DFT results

When a (110) film of Sc3RuAg2 (about 9 Å thick (on the ordered crystal's own axes), with Cd for the outermost Ag) is calculated with PBEsol, the density of states N(E) averaged over approximately E_F ± 0.2 eV is 0.873 states/eV per atom. We ran HSE06 on TaNb7O12 in R3 and found that its E_mix (ref. Nb2O3 and Ta2O3, both R-3) is -21.52 meV per atom. We ran PBEsol on a neutral Cl vacancy in LiCl in F-43m (54-atom cell) and found that its computed largest eigenvalue gap in the neighborhood of the Fermi level is 4.013 eV and its computed HOMO-LUMO gap is 0.989 eV. In the lab, undoped LiCl (phase not stated) shows a band gap of 9.4 eV (minimum gap). When TaMoO4 in Cmmm is calculated with PBEsol, the elastic-constant Debye temperature T_D is 547.4 K.